r²SCAN run on TiMn4Co8Si3 [Pm-3m] finished: D_calc = 7.59 g/cc, energy relative to competing phases = 22 meV per atom, cohesive energy = 4.78 eV per atom, total DOS at the Fermi energy = 0.27 per eV per atom
r²SCAN+rVV10 run on FeScGeSe5 [Cm] finished: D_calc = 4.51 g/cc, energy relative to competing phases = 57 meV per atom, cohesive energy = 4.13 eV per atom